First-principles data

rutile TiO2 supercell (16 formula units) containing 1 interstitial H plus 1 Bi substituting for Ti, most stable configuration found, fully relaxed cell, P1 symmetry by PBEsol (remark: not checked against measurements; the rutile cell can't hold a distortion that may lower it) -> minimum Γ-point optical phonon wavenumber (49-atom cell, without LO/TO splitting) 34 cm⁻¹, ω_max(Γ) (optical modes, 49-atom cell, no LO-TO splitting) 3278 cm⁻¹
perovskite-phase BaTiO3 with 1 yttrium substituted for titanium and 1 hydrogen interstitial for every 8 formula units, most stable configuration found, fully relaxed cell, P1 symmetry by PBEsol (remark: not checked against measurements) -> minimum Γ-point optical phonon wavenumber (41-atom cell, without LO/TO splitting) 80 cm⁻¹, ω_max(Γ) (optical modes, 41-atom cell, no LO-TO splitting) 3022 cm⁻¹